Calculated properties

RuZr₆Cl₁₅ (No. 229) / r²SCAN+rVV10 / PDOS(E_F) of zirconium 4d orbitals per eV per atom of Zr 1.17 / PDOS(E_F) of ruthenium 4d orbitals per eV per atom of Ru 0.026 / PDOS(E_F) of chlorine 3p orbitals per eV per atom of Cl 0.067
Mo₂V₅ (No. 12) / DFT-r2SCAN / V 3d orbital occupancy per atom 3.9 / occupied V 3d band center relative to the Fermi level -1.44 eV / Mo 4d orbital occupancy per atom 5.5 / occupied Mo 4d band center relative to the Fermi level -2.21 eV
AuRaO₂ (No. 12) / DFT-r2SCAN / cell volume per atom 19.2 Å^3/atom
ordered Zr₂Ga₀.₅Al₀.₅C (No. 187) / DFT-r2SCAN (remark: metallic, and in good metals electrons carry most of the heat) / B/G 1.39 / longitudinal sound velocity 6.69 km/s / shear wave velocity 4.05 km/s / Debye sound velocity v_D 4.48 km/s / T_D 516 K / minimum phonon thermal conductivity 1.2 W m-1 K-1
Ti4IrPd (P4/mmm), 193Ir Mössbauer spectrum / DFT-r2SCAN / Ir isomer shift δ (vs. Ir metal) 1.40 mm/s
Rb2NbF7 (C2/c) / DFT-r2SCAN / shortest Nb–F bond length 1.94 Å / shortest Rb–F bond length 2.73 Å
TiCa₂O₄ (No. 14) / DFT-r2SCAN / b-axis electron effective mass 1.9 m_e / m_e* (16° from c*) 3.7 m_e / electron effective mass m_e* at 16° from a 4.0 m_e
NpCaKCl₆ (No. 163) / DFT-HSE06 / calculated band gap 3.84 eV
Au₃Pd₁₂Mo (No. 123) / DFT-r2SCAN / Mo 4d orbital occupancy per atom 4.9 / occupied Mo 4d band center relative to the Fermi level -3.20 eV / Pd 4d orbital occupancy per atom 9.3 / occupied Pd 4d band center relative to the Fermi level -2.59 eV / Au 5d orbital occupancy per atom 9.7 / occupied Au 5d band center relative to the Fermi level -4.00 eV
Am₃SbO₇ (No. 2) / DFT-r2SCAN / ΔE_f -2.80 eV atom⁻¹
Ga₃ZnPt₄Ca₂ (No. 115) / DFT-r2SCAN / elastic modulus c11 144 GPa / elastic modulus c12 96.9 GPa / elastic modulus c13 104 GPa / elastic modulus c33 174 GPa / elastic modulus c44 37.0 GPa / elastic modulus c66 48.7 GPa
BaLaSi2 (Amm2) / DFT-r2SCAN / Drude plasma frequency 2.07 eV / Fermi velocity v_F (rms) 3.19 ×10⁵ m/s / interconnect figure of merit ρλ 40.9 ×10⁻¹⁶ Ω m² / minimum plasma frequency 1.32 eV / largest principal value of ω_p 2.86 eV / ρ_0λ along the best axis 23.0 ×10⁻¹⁶ Ω m²